[LAK on r2SCAN geometries] low-density a-InGaZnO4 model with ρ = 5.24 g·cm⁻³, O atom (neighbours Zn at 1.97 Å (which has 4 O), Zn at 2.05 Å (4 O), In at 2.09 Å (5 O), Zn at 2.13 Å (4 O); 3.0 Å from the defect) at an O vacancy holding two H (charge 0; as two H on metals; the missing O was bonded to 1 In, 1 Ga and 1 Zn; nearest metals Ga at 1.7 Å, Zn at 1.8 Å, In at 2.7 Å, Zn at 2.8 Å and In at 3.5 Å) (remark: such values missed their lab check; a learned potential made the glass; the sign means little, as η is near 1): nuclear quadrupole coupling constant C_Q of ¹⁷O = 3.43 MHz, electric field gradient asymmetry parameter = 0.82